ωB97M-V//r2SCAN+rVV10 run on amorphous HfO2 surface with an OH density of 6.7 nm⁻², inhibitor layer of 1,2-ethanedithiol (bound by ethanedithiol + OH* → C2H5S2* + H2O), A = 1.19 nm² per cell (remark: r2SCAN+rVV10 missed its lab check on layers' densities and losses; one patch of a glass that a learned potential made) finished: differential adsorption reaction energy per molecule, 0 → 0.8 molecules/nm² (negative = exothermic) = -0.26 eV, differential adsorption reaction energy per molecule, 0.8 → 1.7 molecules/nm² (negative = exothermic) = -0.19 eV, differential adsorption reaction energy per molecule, 1.7 → 2.5 molecules/nm² (negative = exothermic) = -0.45 eV
rev-vdW-DF2//r2SCAN+rVV10 run on amorphous WO3 with 4.1 OH/nm² (model of the native oxide on W), inhibitor layer of aniline (bound by aniline + OH* → C6H6N* + H2O), A = 1.46 nm² per cell (remark: r2SCAN+rVV10 missed its lab check on layers' densities and losses; one patch of a glass that a learned potential made; this layer may not form) finished: differential adsorption reaction energy per molecule, 0 → 0.7 molecules/nm² (negative = exothermic) = -0.04 eV, differential adsorption reaction energy per molecule, 0.7 → 1.4 molecules/nm² (negative = exothermic) = -0.17 eV, differential adsorption reaction energy per molecule, 1.4 → 2 molecules/nm² (negative = exothermic) = 0.05 eV, differential adsorption reaction energy per molecule, 2 → 2.7 molecules/nm² (negative = exothermic) = 0.17 eV, differential adsorption reaction energy per molecule, 2.7 → 3.4 molecules/nm² (negative = exothermic) = 0.59 eV
optB88-vdW on rev-vdW-DF2 geometries run on (0001)-oriented β-Si3N4 functionalized with OH (6.0 nm⁻²) and NH (6.0 nm⁻²), ordered monolayer of the silanetriol C4H12O3Si (O-H* + R-Si(OH)3 → O-Si(OH)2R* + H2O, R = butyl) (remark: not checked against measurements; the silanes aren't cross-linked; a small difference, which magnifies errors) finished: energy change per molecule added on taking the packing density from 2.00 to 4.00 per nm² (negative if energy is released) = -0.8 eV
rev-vdW-DF2 run on bare α-Al2O3(0001), ordered monolayer of the carboxylic acid C13H26O2 (R-COOH → RCOO* + H*, R = dodecyl, H* on a surface anion) (remark: not checked against measurements; a small difference, which magnifies errors) finished: energy change per molecule added on taking the packing density from 2.56 to 3.41 per nm² (negative if energy is released) = -3.7 eV, energy change per molecule added on taking the packing density from 3.41 to 5.11 per nm² (negative if energy is released) = -2.7 eV
optB88-vdW//r2SCAN+rVV10 run on Cu2O(100) with 5.6 bridging OH per 100 Å² (model for the native oxide on copper), inhibitor layer of acetic acid (bound by AcOH + OH* → C2H3O2* + H2O), A = 1.43 nm² per cell (remark: r2SCAN+rVV10 missed its lab check on layers' densities and losses) finished: differential adsorption reaction energy per molecule, 4.2 → 4.9 molecules/nm² (negative = exothermic) = -0.27 eV, differential adsorption reaction energy per molecule, 4.9 → 5.6 molecules/nm² (negative = exothermic) = -0.20 eV
optB88-vdW on rev-vdW-DF2 geometries run on bare (110)-oriented molybdenum surface, ordered monolayer of the carboxylic acid C7H6O2 (R-COOH → RCOO* + ½ H2, R = phenyl) (remark: not checked against measurements; a small difference, which magnifies errors; at one density or more, a carboxylate has bent over, and binds through its carbon too) finished: energy change per molecule added on taking the packing density from 3.58 to 4.09 per nm² (negative if energy is released) = -2.6 eV, energy change per molecule added on taking the packing density from 4.09 to 4.77 per nm² (negative if energy is released) = -2.7 eV
BEEF-vdW on rev-vdW-DF2 geometries run on bare Cu(111), ordered monolayer of the phosphonic acid C6H6F9O3P (R-PO(OH)2 → RPO3H* + ½ H2, R = 1H,1H,2H,2H-perfluorohexyl) (remark: not checked against measurements; a small difference, which magnifies errors) finished: energy change per molecule added on taking the packing density from 2.60 to 3.04 per nm² (negative if energy is released) = -3.1 eV, energy change per molecule added on taking the packing density from 3.04 to 3.64 per nm² (negative if energy is released) = -1.1 eV
r2SCAN+rVV10 on rev-vdW-DF2 geometries run on clean (101) facet of anatase-phase TiO2, ordered monolayer of the alcohol C8H18O (R-OH → RO* + H*, R = octyl, H* on a surface anion) (remark: not checked against measurements; a small difference, which magnifies errors; at one density or more, protons moved, so the layer isn't quite the equation's product) finished: energy change per molecule added on taking the packing density from 2.58 to 3.45 per nm² (negative if energy is released) = -1.4 eV, energy change per molecule added on taking the packing density from 3.45 to 5.17 per nm² (negative if energy is released) = -1.8 eV
r2SCAN+rVV10 on rev-vdW-DF2 geometries run on bare (110)-oriented tungsten surface, ordered monolayer of the carboxylic acid C7H6O2 (R-COOH → RCOO* + ½ H2, R = phenyl) (remark: not checked against measurements; a small difference, which magnifies errors; at one density or more, a carboxylate has bent over, and binds through its carbon too) finished: energy change per molecule added on taking the packing density from 3.54 to 4.04 per nm² (negative if energy is released) = -2.2 eV
rev-vdW-DF2//r2SCAN+rVV10 run on amorphous SiO2 with 4.1 OH per nm², inhibitor layer of (dimethylamino)trimethylsilane (bound by SiMe3(NMe2) + H* → SiC3H9* + C2H7N), 1.45 nm² cell (remark: r2SCAN+rVV10 missed its lab check on layers' densities and losses; one patch of a glass that a learned potential made; the slab has a lower form) finished: differential adsorption reaction energy per molecule, 0 → 0.7 molecules/nm² (negative = exothermic) = -0.97 eV, differential adsorption reaction energy per molecule, 0.7 → 1.4 molecules/nm² (negative = exothermic) = -1.00 eV, differential adsorption reaction energy per molecule, 1.4 → 2.1 molecules/nm² (negative = exothermic) = -0.71 eV, differential adsorption reaction energy per molecule, 2.1 → 2.8 molecules/nm² (negative = exothermic) = -0.53 eV, differential adsorption reaction energy per molecule, 2.8 → 3.4 molecules/nm² (negative = exothermic) = -0.02 eV
r2SCAN+rVV10 on rev-vdW-DF2 geometries run on bare AlN(10-10), ordered monolayer of the thiol C8H18S (R-SH → RS* + H*, R = octyl, H* on a surface anion) (remark: not checked against measurements; a small difference, which magnifies errors) finished: energy change per molecule added on taking the packing density from 2.59 to 3.24 per nm² (negative if energy is released) = -3.9 eV, energy change per molecule added on taking the packing density from 3.24 to 4.32 per nm² (negative if energy is released) = -3.4 eV
optB88-vdW on rev-vdW-DF2 geometries run on bare (0001)-oriented ruthenium surface, ordered monolayer of the sulfonic acid C8H18O3S (R-SO3H → RSO3* + ½ H2, R = octyl) (remark: not checked against measurements; a small difference, which magnifies errors) finished: energy change per molecule added on taking the packing density from 3.17 to 3.97 per nm² (negative if energy is released) = -3.2 eV, energy change per molecule added on taking the packing density from 3.97 to 4.54 per nm² (negative if energy is released) = -3.1 eV
optB88-vdW on rev-vdW-DF2 geometries run on bare (111)-oriented platinum surface, ordered monolayer of the thiol C11H24S (R-SH → RS* + ½ H2, R = undecyl) (remark: not checked against measurements; a small difference, which magnifies errors) finished: energy change per molecule added on taking the packing density from 3.75 to 4.28 per nm² (negative if energy is released) = -2.2 eV, energy change per molecule added on taking the packing density from 4.28 to 5.00 per nm² (negative if energy is released) = -1.8 eV
optB88-vdW on rev-vdW-DF2 geometries run on bare (0001)-oriented cobalt surface, ordered monolayer of the alkyne C14H26 (R-C≡CH → RCC* + ½ H2, R = dodecyl) (remark: not checked against measurements; a small difference, which magnifies errors) finished: energy change per molecule added on taking the packing density from 3.81 to 4.76 per nm² (negative if energy is released) = -3.3 eV, energy change per molecule added on taking the packing density from 4.76 to 5.44 per nm² (negative if energy is released) = -2.4 eV
rev-vdW-DF2//r2SCAN+rVV10 run on TiN(100) (clean surface), inhibitor layer of butyl(dimethylamino)dimethylsilane (bound by SiMe2(nBu)(NMe2) → SiC8H20N* + ½ H2), A = 1.78 nm² per cell (remark: r2SCAN+rVV10 missed its lab check on layers' densities and losses; this layer may not form) finished: differential adsorption reaction energy per molecule, 0 → 0.6 molecules/nm² (negative = exothermic) = -0.94 eV, differential adsorption reaction energy per molecule, 0.6 → 1.1 molecules/nm² (negative = exothermic) = -1.08 eV, differential adsorption reaction energy per molecule, 1.1 → 1.7 molecules/nm² (negative = exothermic) = -0.62 eV, differential adsorption reaction energy per molecule, 1.7 → 2.2 molecules/nm² (negative = exothermic) = -0.35 eV
BEEF-vdW on rev-vdW-DF2 geometries run on bare monoclinic ZrO2(-111), ordered monolayer of the amine C18H39N (R-NH2 → RNH2*, R = octadecyl) (remark: not checked against measurements; a small difference, which magnifies errors) finished: energy change per molecule added on taking the packing density from 2.25 to 4.51 per nm² (negative if energy is released) = -1.0 eV
r2SCAN+rVV10 on rev-vdW-DF2 geometries run on 4H-SiC(0001), with one OH on each top Si atom, ordered monolayer of the aminosilane C22H49NSi (O-H* + R-SiMe2(NMe2) → O-SiMe2R* + HNMe2, R = octadecyl) (remark: not checked against measurements; on the hexagonally stacked one of this polytype's two terraces; a small difference, which magnifies errors) finished: energy change per molecule added on taking the packing density from 2.04 to 2.44 per nm² (negative if energy is released) = -0.9 eV, energy change per molecule added on taking the packing density from 2.44 to 3.05 per nm² (negative if energy is released) = -1.0 eV
optB88-vdW//r2SCAN+rVV10 run on hydroxylated w-ZnO(0001) with 5.6 bridging OH nm⁻², inhibitor layer of aniline (bound by aniline + OH* → C6H6N* + H2O), A = 1.44 nm² per cell (remark: r2SCAN+rVV10 missed its lab check on layers' densities and losses) finished: differential adsorption reaction energy per molecule, 0 → 0.7 molecules/nm² (negative = exothermic) = -0.11 eV, differential adsorption reaction energy per molecule, 0.7 → 1.4 molecules/nm² (negative = exothermic) = -0.15 eV, differential adsorption reaction energy per molecule, 1.4 → 2.1 molecules/nm² (negative = exothermic) = -0.26 eV, differential adsorption reaction energy per molecule, 2.1 → 2.8 molecules/nm² (negative = exothermic) = -0.42 eV, differential adsorption reaction energy per molecule, 2.8 → 3.5 molecules/nm² (negative = exothermic) = 0.24 eV, differential adsorption reaction energy per molecule, 3.5 → 4.2 molecules/nm² (negative = exothermic) = 0.11 eV
rev-vdW-DF2//r2SCAN+rVV10 run on amorphous Ta2O5 surface with an OH density of 4.7 nm⁻², inhibitor layer of aniline (bound by aniline + OH* → C6H6N* + H2O), A = 1.27 nm² per cell (remark: r2SCAN+rVV10 missed its lab check on layers' densities and losses; one patch of a glass that a learned potential made; the slab has a lower form) finished: differential adsorption reaction energy per molecule, 0 → 0.8 molecules/nm² (negative = exothermic) = 0.13 eV, differential adsorption reaction energy per molecule, 0.8 → 1.6 molecules/nm² (negative = exothermic) = 0.12 eV, differential adsorption reaction energy per molecule, 1.6 → 2.4 molecules/nm² (negative = exothermic) = 0.07 eV, differential adsorption reaction energy per molecule, 2.4 → 3.1 molecules/nm² (negative = exothermic) = 0.08 eV